Calculated properties

*CH$_3$OH → *CH$_2$OH + *H on CH$_2$CHCHCH$_2$*-precovered Mo(110), 1.8 CH$_2$CHCHCH$_2$* nm⁻², surface cell area 1.12 nm² | harmonic transition-state theory on optB88-vdW//rev-vdW-DF2 (remark: the same calculation in rev-vdW-DF2 missed its lab check on clean surfaces' barriers; the layer has a lower arrangement that the search missed; any barrier to entering the layer is left out) | base-10 logarithm of the reaction probability per incident gas molecule at 300 °C, if not blocked by the layer -4.0
the reaction SiH(CH3)3* → Si(CH3)3* + H* on Ir(111) precovered with 1.9 hfac per nm², 1.61 nm² cell, hfac: hexafluoroacetylacetonate | harmonic transition-state theory on optB88-vdW//rev-vdW-DF2 (remark: the same calculation in rev-vdW-DF2 missed its lab check on clean surfaces' barriers; any barrier to entering the layer is left out; may be too fast, as any rise to the separated fragments isn't counted) | base-10 logarithm of the reaction probability per incident gas molecule at 300 °C, if not blocked by the layer -0.3
RuCl2(CO)3* → RuCl(CO)3* + Cl* on Ru(0001) already carrying 13.8 × 10¹⁴ Al adatoms/cm², 1.02 nm² cell | harmonic transition-state theory on optB88-vdW//rev-vdW-DF2 (remark: the same calculation in rev-vdW-DF2 missed its lab check on clean surfaces' barriers; may be too fast, as any rise to the separated fragments isn't counted) | common logarithm of the reaction probability per molecule striking the surface from the gas at 300 °C 0.0
the reaction CH3CH2I* → CH2CH2I* + H* on Rh(111) precovered with 1.9 (MeCp) per nm², 1.57 nm² cell | harmonic transition-state theory on RPBE//rev-vdW-DF2 (remark: any barrier to entering the layer is left out; only an estimate, as no saddle converged; may be too fast, as any rise to the separated fragments isn't counted; a reactant or product has no intact minimum; further bonds break past the saddle) | base-10 logarithm of the reaction probability per incident gas molecule at 300 °C, if not blocked by the layer -15.5
Co(CO)$_3$(NO)* ⟶ Co(CO)$_3$* + NO* on Co/Si-terminated CoSi(100) with an H areal density of 12.8 atoms per nm², surface cell area 1.17 nm² | harmonic transition-state theory on RPBE//rev-vdW-DF2 (remark: the layer rearranges into a higher form than its reference, and a lower one may exist; only an estimate, as no saddle converged; may be too fast, as any rise to the separated fragments isn't counted; further bonds break past the saddle) | base-10 logarithm of the reaction probability per incident gas molecule at 300 °C, if not blocked by the layer -24.1
H$_2$* dissociation to 2 H* on NiAl(110) (Al/Ni termination, 4.3 N(CH$_3$)$_2$/nm² precoverage), surface cell area 0.94 nm² | harmonic transition-state theory on optB88-vdW//rev-vdW-DF2 (remark: the same calculation in rev-vdW-DF2 missed its lab check on clean surfaces' barriers; the barrier may be far too high, as the path may not begin at the reactant's lowest pose; any barrier to entering the layer is left out) | base-10 logarithm of the reaction probability per incident gas molecule at 300 °C, if not blocked by the layer -4.7